Simulation summary

According to RPBE//rev-vdW-DF2, the reaction cyclo[CH(Si)CHCHCHCH]* → (Cp)* + Si* on Ni/Si-terminated NiSi(111) (remark: not checked against measurements) has a ΔEr (each adsorbed species calculated separately) of -0.54 eV.

According to r²SCAN on r²SCAN+rVV10 geometries, a surface Si atom (bonded to 3 Si, and to Cl of the adsorbate; 0.3 Å below the adsorbate-free surface's top heavy atom) beside reacted BCl3 (split into BCl2 (on Si) and Cl (on Si)) on bare Si(100), with buckled dimers (p(2×2)) (coverage 0.85 per nm²) (remark: other products may be lower) has a ground-state q_Bader(Si) of 0.67 e and a Bader atomic charge q(Si) in the core-hole final state, hole charge counted of -0.50 e.

At the ωB97M-V//PBE0-D3(BJ) level, the gas-phase reaction PbEt4 → PbHEt3 + C2H4 (remark: not checked against measurements) shows a reaction enthalpy at 298 K of 99.0 kJ/mol, a ΔG (298 K, 1 bar) of 60 kJ/mol, a ΔG (500 K, 1 bar) of 30 kJ/mol and a ΔG (700 K, 1 bar) of 1 kJ/mol.

At the r²SCAN with semicore states level, an In atom (bonded to 6 O at 2.03 to 2.39 Å) in amorphous phase of In-Ga-Zn-O with 2:1:3 cation stoichiometry (defect-free, quenched sample 2) (remark: such values missed their lab check, which had only other elements; a learned potential made the glass; the sign means little, as η is near 1) shows a C_Q (e²qQ/h) of ¹¹⁵In of 217 MHz.

According to r²SCAN on r²SCAN+rVV10 geometries, an O atom (bonded to C, and to Hf of the surface; O-C 1.27 Å, O-surface Hf 2.19 Å) of intact adsorbed Mo(CO)6 on bare monoclinic HfO2(-111) (coverage 0.76 per nm²) has a ground-state q_Bader(O) of -1.23 e, a Bader atomic charge q(O) in the core-hole final state, hole charge counted of -0.74 e and a core-hole-induced increase in the adsorbate's Bader electron count (overestimates CT) of 0.26.

According to r2SCAN, a free-standing (100) slab, 0.62 nm thick, of Ag (Fm-3m, cubic) (3 atomic layers) (remark: this method missed its lab check on elements' work functions) has a WF of 4.27 eV.

At the B2GP-PLYP-D3(BJ)//ωB97X-D3(BJ) level, the reaction ReO3F(g) + e⁻ → ReO2F⁺(g) + O(g) + 2e⁻ (remark: not checked against measurements) shows a thermodynamic threshold (T = 0 K) of 16.31 eV.

At the r²SCAN+rVV10 level, a full inhibitor layer of aniline (bound by aniline + OH* → C6H6N* + H2O) on disordered RuO2 layer on Ru(0001), with 3.8 OH per nm² (a model of ruthenium's native oxide) (1.57 nm² cell, 3.8 molecules per nm²) (remark: one patch of a glass that a learned potential made; sensitive to the site; the layer with a gap isn't in its best packing) shows a widest opening diameter with the most weakly bound molecule removed of 3.6 Å.

At the r²SCAN + Landauer transport level, the hcp Ru(0001) / L12 Al3Sc(111) junction (listed from the bottom up, matched at 13:3 surface cells, strained by up to 1.3%, each crystal's close-packed rows turned from the last one's by 16°) (remark: this method missed its lab check on sharp joins of pure metals; an idealized interface) shows a Sharvin-corrected specific resistance of 1.52 fΩ m², an average electron reflection coefficient, incident from the bottom Ru of 78.1 %, a mean R for electrons entering the interface from the upper Al3Sc of 33.0 % and a G/A (Landauer) of 0.3658 ×10¹⁵ S/m².

At the PBE0-D3(BJ)//ωB97X-D3(BJ) level, the gas-phase dissociation InMe2(vinyl) → InMe2 + C2H3 (remark: not checked against measurements) shows a bond dissociation energy at 0 K of 2.94 eV.

According to r²SCAN+rVV10, the reaction Co(THF)* + THF(g) → Co(THF)2* at a top Co atom (originally bonded to 5 Cl) on CoCl2(10-14) (1.49 nm² cell) (remark: not checked against measurements) has an energy change on ligand uptake of -0.40 eV.

According to r²SCAN-D4/SMD//B3LYP-D4, the aqueous cleavage of the Ge-Ge bond of GeH2(GeH3)-GeH3 (a cluster model of germanium) by F⁻ with NH4⁺ (3 further explicit waters, etchant at 1 mol/L, its parts already together, direct path with no adduct) (remark: this method missed its lab check; no saddle was found, so a constrained structure stands in for it) has a relative Gibbs free energy of TS1 (Ge-F bond making, Ge-Ge bond breaking, 25 °C, separated reactants = 0) of 144.4 kJ/mol and a ΔG_TS2 relative to the free reactants (Ge-O bond forming, T = 25 °C) of 149.3 kJ/mol.